First-principles data

formula  symmetry  system  method  length of the most stretched W–Se bond at 0% tensile strain [angstrom]  length of the most stretched W–Se bond at 1% tensile strain [angstrom]  length of the most stretched W–Se bond at 2.5% tensile strain [angstrom]  length of the most stretched W–Se bond at 5% tensile strain [angstrom]  length of the most stretched W–Se bond at 7.5% tensile strain [angstrom]  length of the most stretched W–Se bond at 10% tensile strain [angstrom]
WSe$_{2}$ (tungsten(IV) selenide)  P6$_{3}$/mmc, no. 194  2H polytype, in tension along [10-10], other stresses relaxed  r2SCAN+rVV10  2.531  2.539  2.552  2.574  2.598  2.625